{"compound": "Mg₄Se₃Te", "space_group": "P3m1", "system": "[11̄00] axis strained uniaxially by -0.8%", "method": "PET-MAD-S 1.6 (machine-learned potential)", "strain energy per atom [meV/atom]": 0.272, "uniaxial stress σ (positive in tension) [GPa]": -0.373}
{"compound": "CdCoO₂", "space_group": "P4̄m2", "method": "PBE", "remark": "not the ground state", "average volume per atom [Å3/atom]": 13.9}
{"compound": "rhombohedral aluminum carbide", "system": "+3% (0001) biaxial strain", "method": "PBEsol", "theoretical minimum direct energy gap [eV]": 1.839}
{"compound": "WZrS4", "system": "sheet, +1% uniaxial strain in its plane, at right angles to a shortest lattice vector", "method": "PBEsol", "work function φ [eV]": 6.10}
{"compound": "VMnP", "space_group": "P4/nmm", "method": "PBE", "mean density of states in a window of roughly ±0.2 eV centred on E_F [states/eV per atom]": 0.776, "spin polarization near the Fermi level [%]": -30.37, "maximum local spin moment [μB]": 1.508}
{"compound": "lead sulfide (PbS)", "space_group": "Cmcm", "experiment": "PbS (rocksalt, Fm-3m): smallest direct gap = 0.41 eV (300 K, direct)", "method": "r2SCAN", "theoretical minimum direct energy gap [eV]": 1.396}
{"compound": "In2GaAlO6", "space_group": "P-6m2", "system": "+0.75% uniaxial strain along [0001]", "method": "PBEsol", "average transverse strain [%]": -0.217}
{"compound": "CoCuSi₂", "space_group": "Pmc2₁", "system": "under biaxial strain of +2.25% in the (001) plane, other dimensions fixed", "method": "PBE", "mean density of states in a window of roughly ±0.2 eV centred on E_F [states/eV per atom]": 0.331}
{"compound": "MnVAs₂", "space_group": "P3̄m1", "method": "PET-OMat-S (machine-learned potential)", "heat of formation [eV per atom]": -0.33}
{"compound": "cadmium chloride (CdCl₂)", "space_group": "R3̄m", "system": "under biaxial strain of +3% in the (0001) plane, other dimensions fixed", "method": "revPBE+D3(BJ)", "strain energy per atom [meV/atom]": 10.26, "average in-plane stress (tensile positive) [GPa]": 2.098}
{"compound": "CoPtNi₂Al₄", "space_group": "I4/mmm", "method": "revPBE", "remark": "doubtful: it includes the strain energy of another functional's geometry", "heat of formation [eV per atom]": -0.68}
{"compound": "NaCaAsO₄", "space_group": "Pnma", "system": "under biaxial strain of +4.5% in the (001) plane, other dimensions fixed", "method": "PBE", "theoretical band-gap energy [eV]": 3.47}
{"compound": "Hf₄WC₅", "space_group": "R3̄m", "method": "MACE-MPA-0 (machine-learned potential)", "average volume per atom [Å3/atom]": 12.1}
{"compound": "SbNbP2I2", "space_group": "P-6m2", "system": "on the lattice of SbNbP2Br2", "method": "PBE+D3(BJ)", "mean density of states in a window of roughly ±0.2 eV centred on E_F [states/eV per atom]": 0.517}
{"compound": "TiMnN", "space_group": "I4̄m2", "method": "PBEsol", "mean density of states in a window of roughly ±0.2 eV centred on E_F [states/eV per atom]": 0.541, "spin polarization near the Fermi level [%]": -5.52, "maximum local spin moment [μB]": 3.031}
{"compound": "MgZnGa4O8", "space_group": "F-43m", "experiment": "Zn0.5Mg0.5Ga2O4 (alloy, spinel, Fd-3m): optical gap = 4.75 eV (single crystal, 298 K, direct, from α² extrapolation, optical absorption)", "method": "PBE", "theoretical minimum direct energy gap [eV]": 3.029}
{"compound": "SnGe3Se4", "space_group": "Pm", "method": "PBEsol", "density [g cm⁻³]": 5.889, "average nearest-neighbor distance [angstrom]": 2.696}
{"compound": "Mg₂AsCl", "space_group": "R3m", "method": "MACE-MPA-0 (machine-learned potential)", "remark": "doubtful: it relaxed to a cell whose proportions differ from the given one's by over 8%", "G_VRH [GPa]": 12.16, "VRH Young's modulus [GPa]": 32.46, "elastic stiffness c11 [GPa]": 68.18, "elastic stiffness c12 [GPa]": 41.16, "elastic stiffness c13 [GPa]": 13.89, "elastic stiffness c33 [GPa]": 41.59}
{"compound": "LuYOsMg", "space_group": "F-43m", "method": "r2SCAN", "heat of formation [eV per atom]": -0.19}
{"compound": "Ta₂Ru₂Ni₃Si₈", "space_group": "R3m", "method": "MACE-MPA-0 (machine-learned potential)", "average volume per atom [Å3/atom]": 15.0}
{"compound": "yttrium fluoride (YF₃)", "space_group": "Pnma", "system": "under biaxial strain of +4.5% in the (001) plane, other dimensions fixed", "method": "PET-OMAD-S (machine-learned potential)", "remark": "doubtful: it relaxed to a cell whose proportions differ from the given one's by over 8%", "strain energy per atom [meV/atom]": 41.27, "average in-plane stress (tensile positive) [GPa]": 11.03}
{"compound": "RhCuAl4", "space_group": "I422", "system": "-1% uniaxial strain along [001]", "method": "BLYP", "remark": "doubtful: the k-mesh, or the interpolation on it, may be too coarse", "mean density of states in a window of roughly ±0.2 eV centred on E_F [states/eV per atom]": 0.376}
{"compound": "PbZn₂SeTe₂", "space_group": "Cm", "method": "r2SCAN", "hole eff. mass (directional harmonic avg.) [m_0]": 0.476}
{"compound": "sodium chloride (NaCl)", "space_group": "Fm3̄m", "system": "fixed NaBr cell", "experiment": "unstrained NaCl (Fm-3m): band gap = 8.75 eV", "method": "PBE0", "theoretical minimum direct energy gap [eV]": 6.578}
{"compound": "InGa₂AlS₆", "space_group": "R3", "method": "LDA", "average volume per atom [Å3/atom]": 18.3}
{"compound": "Hf₂ZrTiN₄", "space_group": "P2/m", "system": "+2% (001) biaxial strain", "method": "LAK", "mean density of states in a window of roughly ±0.2 eV centred on E_F [states/eV per atom]": 0.389, "strain energy per atom [meV/atom]": 13.72, "average in-plane stress (tensile positive) [GPa]": 9.410}
{"compound": "tungsten sulfoselenide (WSeS)", "space_group": "Cm", "system": "-1% (001) biaxial strain", "method": "PBE+D3(BJ)", "strain energy per atom [meV/atom]": 3.229, "average in-plane stress (tensile positive) [GPa]": -2.712}
{"compound": "skutterudite rhodium triantimonide", "system": "under biaxial strain of +2.4% in the (001) plane, other dimensions fixed", "method": "LDA", "strain energy per atom [meV/atom]": 20.96, "average in-plane stress (tensile positive) [GPa]": 5.484}
{"compound": "LiPbTiH₆", "space_group": "F4̄3m", "system": "-1% (001) biaxial strain", "method": "PET-OMat-S (machine-learned potential)", "average volume per atom [Å3/atom]": 11.5}
{"compound": "TiWCo4", "space_group": "F-43m", "system": "-3% uniaxial strain along [110], other dimensions held", "method": "MACE-MPA-0 (machine-learned potential)", "strain energy per atom [meV/atom]": 11.91, "uniaxial stress σ (positive in tension) [GPa]": -10.82}
{"compound": "GeSiO₄", "space_group": "P321", "system": "pressure: 6 GPa", "method": "vdW-DF-cx", "electron effective mass [m_0]": 0.86}
{"compound": "W₃MoO₁₂", "space_group": "P4", "method": "PBEsol", "heat of formation [eV per atom]": -2.16}